Calculated properties

InAl2NP2(100) surface [Imm2, No. 44] (d_slab = 5.6 Å) was studied in r2SCAN+D4, where its electron affinity equals 4.28 eV.
Within r2SCAN meta-GGA, Ni7PdCu2Ag2 [P1, No. 1] (remark: doubtful: it includes the strain energy of another functional's geometry) is found to have a mixing energy relative to Pd4CuAg and Ni4CuAg in the C2/m structure of 9.182 meV/atom.
PbSn5Te6 [C2/m, No. 12] was studied in r2SCAN meta-GGA, where its heat of formation equals -0.30 eV/atom.
Sb substituting for S (site 4 of 4) in Cd4HgS4Se [P1] (1 in 16) was studied in DD-r2SCANH (remark: doubtful), where its total spin moment m_s of the cell equals 1 μB.
CoNi2Cu(110) surface [P4/mmm, No. 123] (d_slab = 5.2 Å) was studied in HSE06 hybrid DFT (remark: doubtful: it includes the strain energy of another functional's geometry), where its surface energy σ equals 1.45 J/m2.
BaCaZnP2(100) surface [Cmc21, No. 36] (d_slab = 8.3 Å) was studied in HSE06 hybrid DFT, where its electron affinity equals 2.29 eV.
CaPtZn3(110) surface [Cmcm, No. 63] (d_slab = 15.4 Å) was studied in SOGGA, where its density of electronic states g(E) within roughly 0.2 eV on either side of the Fermi level equals 0.384 states/eV per atom.
ordered Cu2Si0.5Ge0.5 [Imma, No. 74] was studied in HSE06 hybrid DFT, where its calculated E_gap equals 0.00 eV.